Simulation summary

Task: estimate the r2SCAN+rVV10 result for (10-10)-oriented β-phase Si<sub>3</sub>N<sub>4</sub> with 3 Br in place of each of 2.3 N atoms per nm² of its originally bare surface (A = 1.32 nm² per surface cell) (remark: a rebuilt layer, which a real surface needn't reach).
Answer: Bader charge state (average net charge) of newly added Br attached to 1 Si -0.71 e and mean Br-Si bond length for added Br bonded to 1 Si 2.207 angstrom

Task: estimate the r2SCAN+rVV10 result for initially adsorbate-free monoclinic ZrO<sub>2</sub>(001) (restructured, HCl uptake of 5.6 molecules nm⁻²) (A = 1.07 nm² per surface cell) (remark: a rebuilt layer, which a real surface needn't reach).
Answer: Bader charge state (average net charge) of newly added H attached to 1 O 0.63 e and mean H-O bond length for added H bonded to 1 O 0.969 angstrom

Task: estimate the r2SCAN+rVV10 result for GaN(10-10) passivated by one OH on each outermost Ga and one H on each outermost N, with 4.1 HF per nm² adsorbed (A = 0.99 nm² per surface cell) (remark: a rebuilt layer, which a real surface needn't reach).
Answer: Bader charge state (average net charge) of newly added F attached to 1 Ga -0.78 e and mean F-Ga bond length for added F bonded to 1 Ga 1.832 angstrom